First-principles data

PBEsol run on Ge3Se3SnTe (#160) finished: energy of formation = -0.24 eV per atom
r2SCAN+rVV10 run on Co2Al5 (P63/mmc) finished: energy of formation = -0.41 eV per atom [measured: formation enthalpy -70 kcal/mol (hexagonal)]
r2SCAN run on GeHg2SnSr3 (#15) (remark: doubtful: it includes the strain energy of another functional's geometry) finished: energy of formation = -0.59 eV per atom
HSE06 run on C5GeSiSn (#82) finished: energy of formation = 0.70 eV per atom
r2SCAN run on Ag5Sc (#216) finished: energy of formation = -0.04 eV per atom
r2SCAN+rVV10 run on FeTaTe2 (#156), free-standing 2D crystal, 1 layer thick finished: energy of formation = -0.13 eV per atom
HSE06 run on YAu3 (Pmmn) (remark: doubtful: it includes the strain energy of another functional's geometry) finished: energy of formation = -0.73 eV per atom
PBEsol run on Br2ClI3Rb2W (#8) finished: energy of formation = -1.05 eV per atom
MACE-MPA-0 (machine-learned potential) run on AuLa2Rh2 (#65) finished: energy of formation = -0.78 eV per atom
vdW-DF-C09 run on HfTi4MoSi4 (P4/m) (remark: doubtful: it includes the strain energy of another functional's geometry) finished: energy of formation = -0.78 eV per atom
HSE06 run on BaO8Sn2Sr3 (#38) finished: energy of formation = -2.46 eV per atom
BEEF-vdW run on Au2La3Si4 (#12) (remark: doubtful: it includes the strain energy of another functional's geometry) finished: energy of formation = -0.78 eV per atom